Calculations on the tetragonal calcium rhodium silicide CaRhSi(100) surface [P4/nmm] (10.2 Å thick film) with HSE06 yield a density of states within about 0.2 eV of the Fermi energy of 0.413 states/eV per atom.
Calculations on a neutral In interstitial in InCdTiCl6 [P312] (27-atom cell) with LDA yield a net μ_spin per cell of 3.998 μ_B and a maximum spin magnetic moment on a single atom of 1.125 μ_B.
Calculations on Nb2Sn [I4/mmm] with PBEsol yield a mean atomic volume of 18.7 Å³ per atom.
With r2SCAN, we obtain for orthorhombic Ba2Lu2CuAgS6 [Amm2] (remark: doubtful: it includes the strain energy of another functional's geometry) a formation energy referenced to the Cmcm phases of BaLuCuS3 and BaLuAgS3 of 1.500 meV per atom.
With HSEsol, we obtain for the (010) surface of KRuPb2O6 [P21/c] (9.4 Å film) a density of states within about 0.2 eV of the Fermi energy of 0.061 states/eV per atom and a maximum spin magnetic moment on a single atom of 1.493 μ_B.
Calculations on orthorhombic Sr-Ga-Bi compound Sr5Ga2Bi [Fmmm] with HSE06 yield a density of states within about 0.4 eV of the Fermi energy of 0.698 states/eV per atom.
With HSE06+D3, we obtain for a sheet of Sr2TeBr2 [R-3m] (3 layers) (remark: doubtful: the cell may not be fully relaxed) a calculated bandgap of 3.72 eV.
Calculations on orthorhombic yttrium tungsten nitride YWN3 [Cmcm] with HSE06 yield a formation energy of -1.02 eV atom⁻¹.
Calculations on a neutral vacant Hf site (Va_{Hf}) in trigonal hafnium zirconium niobium sulfide Hf2Zr2NbS10 [P-3m1] (45-site supercell, all Δμ = 0 relative to the elemental phases) with r2SCAN-L (remark: doubtful: it includes the strain energy of another functional's geometry) yield a formation energy of 7.52 eV.
Calculations on Te at the Cl position (Te_{Cl}) in monoclinic CdC4N2H4Cl2 [C2/m] (1 in every 4 substituted) with r2SCAN yield a ⟨dNN⟩ (dopant site, 6-fold coordination) of 3.255 Å and a ΔV_atom/V_atom of 8.541 %.
Calculations on rhombohedral ordered BaIn0.5Ga1.5O4 [R-3m] with PBEsol yield a K0 of 128 GPa.
With LDA, we obtain for the monoclinic barium silver fluoride BaAgF6(010) surface [C2/m] (7.7 Å thick film) (remark: doubtful) an electron work function of 7.76 eV.
With PBEsol, we obtain for the (110) surface of Ti3WNi2 [P4/mmm] (6.6 Å film) an electron work function of 4.46 eV.
With r2SCAN, we obtain for a neutral Pd vacancy (10-fold site) in Ca3Pd4Bi2 [C2/m] (36-atom cell) an average outward displacement of the defect's nearest neighbors of -0.031 Å and a maximum host-atom displacement of 0.186 Å.
Calculations on In substituting for Pb (6-fold site) in Pb2STe [Pmc21] (1 in 16) with HSE06 yield a calculated largest gap near EF of 0.409 eV and a calculated energy gap between occupied and unoccupied states of 0.000 eV.
Calculations on the monoclinic rubidium silver sulfide RbAgS3(001) surface [C2/c] (3.5 Å thick film) with HSE06 yield a CBM depth below vacuum of 2.21 eV.